With r²SCAN, we obtain for MgGaTlSe2Te2 [C2] a ⟨d⟩ from the Tl site to its 4 NNs of 2.786 Å.